First-principles data

Task: estimate the MACE-MPA-0 (machine-learned potential) result for O2SiSnSr6 (P4/mmm, #123) (superlattice with 1/1 periodicity).
Answer: E_form -1.46 eV/atom

Q: What does MS-B86bl give for CuPZr4 (P4/mcc, #124) (remark: doubtful: it includes the strain energy of another functional's geometry)?
A: The E_form is -0.60 eV/atom.

In experiments on PdSi (Pnma), the formation enthalpy is -57.7 kJ/mol (298 K).
Task: estimate the DFT (PBEsol) result for MnP-type palladium monosilicide.
Answer: E_form -0.63 eV/atom

Q: What does optB88-vdW give for AgIn2 (P6_3/mmc, #194)?
A: The E_form is 0.03 eV/atom.

Q: What does DFT (r2SCAN) give for Hf2SeZr (Cmcm, #63)?
A: The E_form is -0.70 eV/atom.

Q: What does DFT (r2SCAN) give for GdIr2Ti2 (I4/mmm, #139)?
A: The E_form is -0.88 eV/atom.

Q: What does r2SCAN+SOC give for AuCdSc2 (P4/mmm, #123)?
A: The E_form is -0.64 eV/atom.

Task: estimate the DFT (r2SCAN) result for BaNi2Sn2Sr (Cm, #8) (superlattice with 1/1 periodicity).
Answer: E_form -0.48 eV/atom